At the EV93 level, CaMg2Cu4 [I4/mcm] shows a mean density of states in a window of roughly ±0.4 eV centred on EF of 0.421 states/eV per atom. According to LDA, Nb2Fe intermetallic [I4/mcm] has a mean density of states in a window of roughly ±0.4 eV centred on EF of 1.185 states/eV per atom. According to r²SCAN+rVV10, a neutral O vacancy (next to 1 Fe and 1 Ti) in strontium titanium iron oxide Sr3TiFe2O9 [P-3m1] (45-site supercell) has a mean density of states in a window of roughly ±0.4 eV centred on EF of 0.130 states/eV per atom, a spin polarisation near the Fermi level of -10.21 %, a total magnetic moment per cell of 25.92 Bohr magnetons and a largest local magnetic moment (spin contribution) of 3.718 Bohr magnetons. At the r2SCAN level, Y3Co7Si2 [C2/m] shows a mean density of states in a window of roughly ±0.4 eV centred on EF of 0.696 states/eV per atom, a spin polarisation near the Fermi level of -30.25 % and a largest local magnetic moment (spin contribution) of 1.762 Bohr magnetons. At the PBEsol level, Ga substituting for Ge (site 2 of 3) in Ca2Cu3AlGe4 [P-4m2] (5% Ga) shows a mean density of states in a window of roughly ±0.4 eV centred on EF of 0.271 states/eV per atom. At the r²SCAN-L level, a neutral Ti vacancy (site 1 of 2) in titanium vanadium molybdenum carbide Ti6VMoC4 [R3m] (24-site supercell) shows a mean density of states in a window of roughly ±0.4 eV centred on EF of 0.656 states/eV per atom. At the N12 level, Cd incorporated on the Ag sublattice (site 2 of 2) in silver tin selenide Ag3SnSe4 [I-42m] (1-in-12 replacement) shows a mean density of states in a window of roughly ±0.4 eV centred on EF of 0.485 states/eV per atom. According to LDA, the lanthanum copper nitride La3CuN3 [P4/mmm] has a mean density of states in a window of roughly ±0.4 eV centred on EF of 0.236 states/eV per atom. At the BEEF-vdW level, neutral interstitial B in NbMo15 intermetallic [Pm-3m] (32-site supercell) shows a mean density of states in a window of roughly ±0.4 eV centred on EF of 0.658 states/eV per atom. At the LDA (VWN) level, B substituting for C (site 2 of 2) in Ti4AgC3 [P63/mmc] (16.7% B) shows a mean density of states in a window of roughly ±0.4 eV centred on EF of 0.553 states/eV per atom. According to BEEF-vdW, the yttrium palladium bismuth antimonide Y2Pd12BiSb [I4/mmm] has a mean density of states in a window of roughly ±0.4 eV centred on EF of 0.467 states/eV per atom and an excess enthalpy over a mechanical mixture of P4/mmm YPd6Sb and P4/mmm YPd6Bi of 0.300 meV per atom. At the HSE12s level, Ta3Cr intermetallic [P4/mmm] shows a mean density of states in a window of roughly ±0.4 eV centred on EF of 0.953 states/eV per atom. According to r2SCAN, Ir3RhAl4 intermetallic [I4/mmm] has a mean density of states in a window of roughly ±0.4 eV centred on EF of 0.302 states/eV per atom. According to r²SCAN+D3(BJ), PSe4Ti [P2/m] has a mean density of states in a window of roughly ±0.4 eV centred on EF of 0.331 states/eV per atom. At the r²SCAN-L level, a neutral Pd vacancy in palladium nickel boride PdNi3B2 [Fmm2] (36-site supercell) shows a mean density of states in a window of roughly ±0.4 eV centred on EF of 0.616 states/eV per atom. According to rev-vdW-DF2, the magnesium nickel arsenide Mg2Ni3As [P6_3/mmc] has a mean density of states in a window of roughly ±0.4 eV centred on EF of 0.523 states/eV per atom. At the r²SCAN+rVV10 level, Mn incorporated on the Ta sublattice in TaAl2 intermetallic [Pnma] (1-in-8 replacement) shows a mean density of states in a window of roughly ±0.4 eV centred on EF of 0.350 states/eV per atom, a spin polarisation near the Fermi level of -4.23 %, a total magnetic moment per cell of 3.339 Bohr magnetons and a largest local magnetic moment (spin contribution) of 3.357 Bohr magnetons. At the r²SCAN+rVV10 level, a neutral Sc-on-Co antisite (next to 6 Co, 1 Sc and 7 Ti) in ScTi5Co6 [Immm] (24-atom cell) shows a mean density of states in a window of roughly ±0.4 eV centred on EF of 0.696 states/eV per atom, a spin polarisation near the Fermi level of 33.37 %, a total magnetic moment per cell of 6.559 Bohr magnetons and a largest local magnetic moment (spin contribution) of 1.342 Bohr magnetons. According to r2SCAN, the nickel silver sulfide Ni4AgS8 [F-43m] has a mean density of states in a window of roughly ±0.4 eV centred on EF of 0.502 states/eV per atom. According to LDA, a neutral Ni vacancy in PtNiAl2 intermetallic [I-4m2] (36-site supercell) has a mean density of states in a window of roughly ±0.4 eV centred on EF of 0.270 states/eV per atom. At the LDA level, Ni substituting for Al in TiCu2Al [Fm-3m] (1 in 8) shows a mean density of states in a window of roughly ±0.4 eV centred on EF of 0.435 states/eV per atom. At the HSE06 level, the yttrium rhodium boride YRh4B4 [P4_2/nmc] shows a mean density of states in a window of roughly ±0.4 eV centred on EF of 0.320 states/eV per atom. At the PBEsol level, L12 Co3Cr (remark: doubtful) shows a mean density of states in a window of roughly ±0.4 eV centred on EF of 1.237 states/eV per atom, a spin polarisation near the Fermi level of -32.09 %, a modulus of rigidity (Hill average) of 166.5 GPa, an aggregate Young's modulus Y (VRH) of 389.4 GPa, a second-order elastic constant C11 of 343.7 GPa and a second-order elastic constant C12 of 122.6 GPa. At the r2SCAN level, Zn incorporated on the In sublattice in Pd3InSn2 intermetallic [C2/m] (1-in-6 replacement) shows a mean density of states in a window of roughly ±0.4 eV centred on EF of 0.414 states/eV per atom.